Simulation summary

Task: estimate the DFT (LDA) result for ordered Sn0.25Ge0.75SSe (space group P222, #16).
Answer: volume 25 Å³ per atom

Q: What does DFT-PBEsol give for the (100) surface of AgCu7 (space group I4/mmm) (7.3 Å film)?
A: The density of states within about 0.2 eV of the Fermi level is 0.332 states/eV per atom.

Task: estimate the rev-vdW-DF2 result for Sc2Zn3Al (space group P6_3/mmc, #194) (remark: doubtful: it includes the strain energy of another functional's geometry).
Answer: formation energy -0.4 eV per atom

Q: What does GW (G0W0 from r2SCAN) give for CdMgZnO3 (space group Cmc2_1, #36)?
A: The calculated band gap is 2.4 eV.